Calculated properties

HSE06 ΔSCF on r2SCAN+rVV10 geometries gives a surface Hf atom (bonded to 6 O, and to F of the adsorbate; 1.6 Å below the adsorbate-free surface's top heavy atom; one of 2 alike) beside intact adsorbed WF6 on monoclinic HfO₂(1̄11) hydroxylated to 2.3 bridged and 2.3 terminal OH groups/nm² (coverage 0.76 per nm²) (remark: its lab check passed, but had no case like this; less sure for a transition metal in a compound) a hafnium 4f7/2 core-electron binding energy shift (ΔCEBE) from the same level in the substrate of 0.33 eV. DFT (r2SCAN) predicts that Te segregated at the Σ5 (210)[001] symmetric tilt grain boundary in fcc Cu (one solute atom per 0.86 nm²) (remark: not checked against measurements) has a surface segregation energy from a substitutional site in bulk Cu, solute left at its as-cleaved site (negative if bound) of -3.46 eV. r2SCAN on r2SCAN+rVV10 geometries predicts that adsorbed atomic F on clean C54-TiSi₂(001) (coverage 0.64 per nm²) (remark: the thin slab distorts; the surface is metastable, as it has a lower form) has a Φ (with adsorbate) of 4.02 eV. rev-vdW-DF2 gives V on Zn(0001) in pseudomorphic registry (remark: the same calculation in r2SCAN+rVV10 missed its lab check on wetting; the program warned about an electronic state) a per-atom atomization energy of the first adsorbed monolayer, to free atoms and the bare substrate of 4.40 eV. r2SCAN + transition-state theory with a kT/h prefactor predicts that a Si dangling bond back-bonded to three Si atoms near the interface of a Si(001)/SiO₂/HfO₂ stack (0.6 Å into the Si from interface 4, the lower (001) face of Si against SiO2, total charge 0, reaction: Si-H → bare Si + H on a nearby anion) (remark: one path at one site in one model; the same calculation in HSE06 missed its lab check) has a log10 of the ZPE-corrected forward rate constant in s⁻¹ at 125 °C of -16.8 and a log10 of the ZPE-corrected forward rate constant in s⁻¹ at 400 °C of -4.4. DD-r2SCAN gives a Mn_Ga center in beta-Ga₂O₃ in C2/m (in its lowest form at each charge) (remark: the supercell may bias an open shell's anisotropy; not checked against measurements) a min eig(P_ij), elastic dipole tensor, q = +1, E_F − E_VBM = 0 (positive for expansion) of -3.9 eV, an intermediate principal value of the elastic dipole tensor (positive = expansive) for charge state +1, Fermi level at the VBM of -3.9 eV and a largest elastic dipole eigenvalue at charge +1, Fermi energy at the valence-band maximum (positive if the lattice expands) of -2.0 eV. r2SCAN+rVV10 predicts that a C atom (bonded to 2 H and 2 C; one of 2 alike) of intact adsorbed BuNH2 on amorphous Al2O3 with 7.2 OH per nm² (coverage 0.90 per nm²) (remark: one small patch, and a learned potential made the glass; the surface is metastable, as it has a lower form) has a shortest C–H bond length of 1.09 Å, a largest bond length d(C–H) of 1.10 Å, a shortest C-C bond distance of 1.52 Å, a longest C–C bond of 1.53 Å and a vertical offset Δz from the highest non-H atom of the pre-adsorption surface of 0.7 Å. HSE06 on r2SCAN geometries gives an O atom (bonded to 2 In and 2 Zn; to 2 In and 3 Zn without the defect; 3.43 Å from the defect) at interstitial H (charge +1; as a hydroxyl; nearest metals Zn at 2.4 Å, Zn at 2.6 Å, In at 2.6 Å, In at 2.8 Å and In at 3.0 Å) in amorphous In-Zn mixed oxide with a molar In-to-Zn ratio of 1:1 (remark: such values missed their lab check; a learned potential made the glass) a ¹⁷O C_Q of -3.65 MHz. PBE0-D3(BJ)/SMD//B3LYP-D4 predicts that the hydrolytic cleavage by H₃O⁺(aq) of the Si–N bond in Si(OSiH₃)(NH₂)₂-NHSiH₃ (a molecular model of SiO_xN_y) (3 further explicit waters, etchant at 1 mol/L, associative path) (remark: this method missed its lab check; probably overstates the barrier, as another protonated group would leave first; ωB97M-V's Si-N barriers are far below those from measured etch rates) has an activation free energy at 25 °C (largest rise from the reactants or any earlier minimum) of 43.7 kJ/mol and a log10 of the pseudo-first-order Eyring rate constant per bond in s⁻¹ at 25 °C and 1 mol/L etchant of 5.1. rev-vdW-DF2 gives SiFCH₃* dissociation to CH₃* + SiF* on TaSi₂(101̄2)-Si (remark: the barrier may be too low, as DFT didn't follow the whole path) a C–Si distance in the transition state, breaking bond of 2.45 Å, a ν_imag of the transition state (magnitude, slab frozen) of 108 cm⁻¹, a net Bader charge of the adsorbate at the transition state of -0.51 e and a ZPE correction to the forward barrier of -0.03 eV. DFT (r2SCAN) gives N on P's site next to O on P's site in zinc-blende InP in F-43m (charge 0, Cs symmetry, local vibrational mode: the 6th highest of 6, in a phonon gap) (remark: its lab check passed, but had no case like this) a harmonic wavenumber shift Δν on substituting ¹⁸O for ¹⁶O at the defect's oxygen site of -5.8 cm⁻¹. DD-RSH-CAM predicts that a Cuᵢ center in cubic AlSb (remark: a lower state may be missing; a further charge may be stable; this method missed its lab check) has a highest stable defect charge state of 1 e. PBE0-D3(BJ)//ωB97X-D3(BJ) predicts that the gas-phase dissociative electron attachment e⁻ + Al(dmae) → Al⁻ + dmae (dmae: 2-dimethylaminoethoxo) (remark: not checked against measurements) has a thermochemical onset at 0 K of 4.51 eV. a mean-field microkinetic model on r2SCAN+rVV10//rev-vdW-DF2 (worse than guessing on published processes) gives thermal ALD of CoSi2 on Si-terminated CoSi2(111) from Co(iPr-dad)2, then SiHCl3, then H2 (doses: 10 Pa for 2 s then 100 Pa for 10 s then 100 Pa for 10 s, with 5 s purges, iPr-dad: 1,4-diisopropyl-1,4-diazabutadiene) (remark: this model missed its lab check; growth from the precursor alone may be false; the model has no sink for the precursor's carbon, so any that stays limits growth; some by-products' volatility is assumed; no growth of CoSi2, with solid Si3N4 favoured; that may be false, as this functional puts deposition too far uphill) a net Co GPC at 200 °C of 0.00 atoms/nm², a net Si GPC at 200 °C of 0.00 atoms/nm², a net Co GPC at 400 °C of 0.00 atoms/nm² and a net Si GPC at 400 °C of 0.00 atoms/nm². LAK + Boltzmann transport gives P-3m1 Pt2Al3(01-12) with one adsorbed F atom per cell (151 Å² surface cell) (remark: the same calculation in r2SCAN missed its lab check on pure metals) a diffuse scattering fraction 1 - p (0 for specular scattering) of 0.552, a surface-scattering contribution to the resistivity–thickness product per surface, thick-film limit, averaged over current directions of 16.10 μΩ cm nm, a (ρ − ρ_bulk)·d per surface of a thick film, current parallel to [21̄1̄0] of 3.93 μΩ cm nm, a (ρ − ρ_bulk)·d per surface of a thick film, current parallel to [011̄1̄] of 28.36 μΩ cm nm, a defect cross-section for diffuse scattering of 4.3 Å² and a surface-defect resistivity increase times thickness, referred to the clean surface, per 1 nm⁻² of defects of 1.24 μΩ cm nm. PBEsol ΔSCF on r2SCAN+rVV10 geometries predicts that an N atom (in C2H6N; bonded to 2 C, and to Ti of the surface) of the adsorbed product of the step SiMe3(NMe2) → SiMe3* + NMe2* on bare anatase TiO2(101) (coverage 0.86 per nm²) (remark: its lab check passed, but had no case like this; the product may have lower forms) has a N 1s core ionization energy (relative to the vacuum level of the surface with no adsorbate, calibrated using one experimental peak) of 403.22 eV. scalar-relativistic ωB97M-V predicts that an isolated H⁰–As⁰ atom pair (lowest electronic state found, head-on collision, by centre-of-mass energy) (remark: not checked against measurements) has a minimum approach distance at an energy of 1000 eV of 0.1667 Å and a minimum approach distance at an energy of 3000 eV of 0.0858 Å. DFT (r2SCAN) predicts that polar orthorhombic Hf₀.₅Zr₀.₅O₂ (space group 29) with a cation-site Ti fraction of 6.25% ((111) film at -3% biaxial strain, one quasi-random Hf15Zr15Ti2O64 cell, single domain, axis 1 the long one and 3 along the polarization as counted from fluorite) (remark: not checked against measurements) has a stiffness coefficient C11 of 434 GPa, a stiffness coefficient C22 of 418 GPa, a stiffness coefficient C33 of 393 GPa, a stiffness coefficient C23 of 138 GPa, a stiffness coefficient C13 of 134 GPa and a stiffness coefficient C12 of 180 GPa. r2SCAN+rVV10 predicts that Mg/Ge co-substituted wurtzite GaN with cation-site fractions of 25% Mg and 25% Ge (stress-free, one quasi-random Ga24Mg12Ge12N48 cell) has a volume per cation of 23.09 Å³, an axial ratio c/a of 1.615 and a u_avg (wurtzite internal parameter) of 0.3785. B3LYP-D4/C-PCM predicts that the third transition state in the aqueous cleavage of the Si-N bond of Si(NHSiH3)2F-NHSiH3 (a cluster model of silicon nitride) by HF with H3O⁺ (3 further explicit waters, etchant at 1 mol/L, its parts already together, associative path; at this point: Si-O forms) has a length of the Si–N bond to the leaving group of 1.712 Å, an imaginary frequency magnitude of 95 cm⁻¹, a r(Si–O, forming) of 2.838 Å and an angle between the incoming and leaving groups at the reaction center of 177 deg. r2SCAN on r2SCAN+rVV10 geometries predicts that an N atom (bonded to 3 F, and to Ru of the surface) of intact adsorbed NF3 on bare Ru(0001) surface (coverage 0.99 per nm²) (remark: at best metastable, as a reacted form is lower) has a Bader effective charge of nitrogen in the ground state of 0.68 e, a net Bader charge of the core-ionized nitrogen atom, core-hole charge included of 0.25 e and a change in adsorbate Bader electron population from the ground state to the core-hole state (overestimates electron transfer) of 1.08. DFT (LDA) gives SrTiO₃ (perovskite, 4 f.u. cell, 1 Zr in place of Ti) ((001) film clamped to the lattice of LaNiO3, space group P4, pseudocubic axes a ≤ b, single domain at 0 K and fixed strain) (remark: the same calculation in r2SCAN+rVV10 missed its lab check; for one orientation of the dopants; the cell is polar, so this may be a frozen ferroelectric's response; r2SCAN+rVV10 missed a lab check of how strain shifts anatase's soft mode; omits the quantum motion that keeps real SrTiO3 non-polar) an induced OOP polarization at 1 MV/cm (dielectrically softer sense) of 3.63 μC/cm2 and a dielectric energy storage density under 1 MV/cm perpendicular to the film for the softer field sign of 1.83 J/cm³. LC-ωPBE-D3(BJ)/SMD//B3LYP-D4 gives the aqueous cleavage of the Si-Si bond of Si(AsH2)(SiH3)(OH)-SiH3 (a cluster model of silicon with arsenic) by OH⁻ (3 further explicit waters, etchant at 1 mol/L, associative path) (remark: this method missed its lab check) a complexation free energy at 25 °C (reactant complex minus separated reactants) of -10.7 kJ/mol, a Gibbs free energy of the first transition state (Si-O bond formation) relative to the separated reactants at 25 °C of 48.9 kJ/mol, a Gibbs free energy of the first intermediate (adduct) relative to the separated reactants at 25 °C of 10.8 kJ/mol, a Gibbs energy change from the separated reactants to transition state 2 (Si–Si bond scission) at 25 °C of 43.9 kJ/mol, a Gibbs free energy change at 25 °C from the separated reactants to the second intermediate, with the bond broken and a new group bonded to the central atom of 19.4 kJ/mol and a Gibbs free energy change at 25 °C from the isolated reactants to the third transition state (transfer of hydrogen) of 15.8 kJ/mol. r2SCAN+rVV10 predicts that InMe3 adsorbed on Ge(100)-(2×1), with one H on each dimer atom (coverage 0.78 per nm², intact) (remark: not checked against measurements; at best metastable, as a reacted form is lower in r2SCAN+rVV10) has an adsorbate binding energy E_b (more negative = stronger binding) of -0.56 eV.